Relaxed structures from a DFT study of the step SiH4 → SiH3* + H* on bare Mo(110)

They can include metastable forms, forms that only their symmetry keeps from distorting, and reference structures, such as a clean host or a free molecule. Many lattices were held, and may come from another functional. Learned potentials proposed many of the starting structures, and made any amorphous part.

A slab (4 H, 64 Mo and 1 Si atoms), relaxed in r2SCAN+rVV10 with the first 32 atoms held:
69
Lattice="10.8912 0 0 -3.6304 10.2683 0 0 0 20" pbc="T T F"
Mo 0.908 1.284 4.75
Mo 3.63 1.284 4.75
Mo 6.353 1.284 4.75
Mo 9.076 1.284 4.75
Mo 0 3.851 4.75
Mo 2.723 3.851 4.75
Mo 5.446 3.851 4.75
Mo 8.168 3.851 4.75
Mo -0.908 6.418 4.75
Mo 1.815 6.418 4.75
Mo 4.538 6.418 4.75
Mo 7.261 6.418 4.75
Mo -1.815 8.985 4.75
Mo 0.908 8.985 4.75
Mo 3.63 8.985 4.75
Mo 6.353 8.985 4.75
Mo 0 0 6.973
Mo 2.723 0 6.973
Mo 5.446 0 6.973
Mo 8.168 0 6.973
Mo -0.908 2.567 6.973
Mo 1.815 2.567 6.973
Mo 4.538 2.567 6.973
Mo 7.261 2.567 6.973
Mo -1.815 5.134 6.973
Mo 0.908 5.134 6.973
Mo 3.63 5.134 6.973
Mo 6.353 5.134 6.973
Mo -2.723 7.701 6.973
Mo 0 7.701 6.973
Mo 2.723 7.701 6.973
Mo 5.446 7.701 6.973
Mo 0.9 1.284 9.19
Mo 3.631 1.275 9.205
Mo 6.34 1.292 9.173
Mo 9.071 1.285 9.211
Mo 0.001 3.846 9.209
Mo 2.731 3.845 9.21
Mo 5.454 3.852 9.205
Mo 8.185 3.868 9.175
Mo -0.91 6.419 9.208
Mo 1.82 6.418 9.209
Mo 4.535 6.425 9.19
Mo 7.257 6.421 9.206
Mo -1.819 8.987 9.206
Mo 0.897 8.963 9.175
Mo 3.627 8.989 9.211
Mo 6.353 8.985 9.196
Mo -0.001 0.013 11.322
Mo 2.72 0.009 11.315
Mo -0.887 2.566 11.334
Mo 6.343 5.133 11.315
Mo 9.068 5.142 11.321
Mo 0.872 5.159 11.323
Mo -0.01 7.706 11.321
Mo 2.731 7.682 11.334
Mo 5.433 7.697 11.322
Mo 8.167 7.702 11.325
Mo 4.588 10.233 11.331
Mo 1.805 2.573 11.354
Mo 4.519 2.58 11.431
Mo 7.273 2.571 11.363
Mo 3.621 5.142 11.354
Mo 1.816 10.255 11.363
H 3.221 3.498 12.505
H 7.566 2.162 13.151
H 2.298 10.115 13.151
Si 5.967 1.556 13.269
H 5.99 1.54 14.754

A slab (4 H, 64 Mo and 1 Si atoms), relaxed in rev-vdW-DF2 with the first 32 atoms held:
69
Lattice="10.8912 0 0 -3.6304 10.2683 0 0 0 20" pbc="T T F"
Mo 0.908 1.284 4.75
Mo 3.63 1.284 4.75
Mo 6.353 1.284 4.75
Mo 9.076 1.284 4.75
Mo 0 3.851 4.75
Mo 2.723 3.851 4.75
Mo 5.446 3.851 4.75
Mo 8.168 3.851 4.75
Mo -0.908 6.418 4.75
Mo 1.815 6.418 4.75
Mo 4.538 6.418 4.75
Mo 7.261 6.418 4.75
Mo -1.815 8.985 4.75
Mo 0.908 8.985 4.75
Mo 3.63 8.985 4.75
Mo 6.353 8.985 4.75
Mo 0 0 6.973
Mo 2.723 0 6.973
Mo 5.446 0 6.973
Mo 8.168 0 6.973
Mo -0.908 2.567 6.973
Mo 1.815 2.567 6.973
Mo 4.538 2.567 6.973
Mo 7.261 2.567 6.973
Mo -1.815 5.134 6.973
Mo 0.908 5.134 6.973
Mo 3.63 5.134 6.973
Mo 6.353 5.134 6.973
Mo -2.723 7.701 6.973
Mo 0 7.701 6.973
Mo 2.723 7.701 6.973
Mo 5.446 7.701 6.973
Mo 0.9 1.284 9.185
Mo 3.633 1.275 9.202
Mo 6.34 1.293 9.169
Mo 9.07 1.286 9.206
Mo 0.001 3.846 9.204
Mo 2.731 3.845 9.204
Mo 5.454 3.851 9.202
Mo 8.185 3.867 9.171
Mo -0.91 6.419 9.204
Mo 1.819 6.418 9.204
Mo 4.535 6.425 9.185
Mo 7.257 6.42 9.203
Mo -1.819 8.988 9.202
Mo 0.898 8.964 9.171
Mo 3.626 8.989 9.206
Mo 6.353 8.985 9.192
Mo 0 0.012 11.319
Mo 2.719 0.007 11.309
Mo -0.887 2.568 11.327
Mo 1.803 2.571 11.348
Mo 3.622 5.144 11.348
Mo 6.345 5.135 11.309
Mo 9.069 5.141 11.318
Mo 0.874 5.158 11.317
Mo -0.009 7.705 11.318
Mo 2.729 7.681 11.327
Mo 5.433 7.697 11.319
Mo 8.167 7.702 11.32
Mo 4.588 10.233 11.32
Mo 4.515 2.583 11.417
Mo 7.274 2.571 11.357
Mo 1.816 10.254 11.357
H 3.225 3.495 12.51
H 7.556 2.174 13.159
H 2.283 10.12 13.159
Si 5.948 1.569 13.278
H 5.962 1.559 14.774

A slab (4 H, 64 Mo and 1 Si atoms), relaxed in PBEsol with the first 32 atoms held:
69
Lattice="10.8912 0 0 -3.6304 10.2683 0 0 0 20" pbc="T T F"
Mo 0.908 1.284 4.75
Mo 3.63 1.284 4.75
Mo 6.353 1.284 4.75
Mo 9.076 1.284 4.75
Mo 0 3.851 4.75
Mo 2.723 3.851 4.75
Mo 5.446 3.851 4.75
Mo 8.168 3.851 4.75
Mo -0.908 6.418 4.75
Mo 1.815 6.418 4.75
Mo 4.538 6.418 4.75
Mo 7.261 6.418 4.75
Mo -1.815 8.985 4.75
Mo 0.908 8.985 4.75
Mo 3.63 8.985 4.75
Mo 6.353 8.985 4.75
Mo 0 0 6.973
Mo 2.723 0 6.973
Mo 5.446 0 6.973
Mo 8.168 0 6.973
Mo -0.908 2.567 6.973
Mo 1.815 2.567 6.973
Mo 4.538 2.567 6.973
Mo 7.261 2.567 6.973
Mo -1.815 5.134 6.973
Mo 0.908 5.134 6.973
Mo 3.63 5.134 6.973
Mo 6.353 5.134 6.973
Mo -2.723 7.701 6.973
Mo 0 7.701 6.973
Mo 2.723 7.701 6.973
Mo 5.446 7.701 6.973
Mo 6.339 1.294 9.135
Mo 8.187 3.871 9.145
Mo 0.895 8.96 9.145
Mo 0.9 1.284 9.162
Mo 3.631 1.276 9.178
Mo 9.07 1.285 9.183
Mo 0.002 3.845 9.182
Mo 2.732 3.844 9.182
Mo 5.453 3.852 9.178
Mo -0.909 6.419 9.182
Mo 1.821 6.417 9.182
Mo 4.535 6.425 9.162
Mo 7.256 6.42 9.181
Mo -1.819 8.988 9.181
Mo 3.627 8.989 9.183
Mo 6.351 8.987 9.171
Mo -0.005 0.014 11.263
Mo 2.716 0.005 11.257
Mo -0.887 2.568 11.276
Mo 1.807 2.571 11.295
Mo 7.275 2.575 11.294
Mo 3.624 5.14 11.294
Mo 6.346 5.139 11.257
Mo 9.071 5.143 11.262
Mo 0.878 5.155 11.264
Mo -0.01 7.703 11.262
Mo 2.729 7.681 11.276
Mo 5.431 7.701 11.263
Mo 8.167 7.702 11.265
Mo 4.579 10.239 11.275
Mo 1.812 10.252 11.295
Mo 4.521 2.579 11.369
H 3.224 3.496 12.433
H 7.645 2.171 13.051
H 2.315 10.038 13.051
Si 6.011 1.526 13.179
H 6.09 1.47 14.676
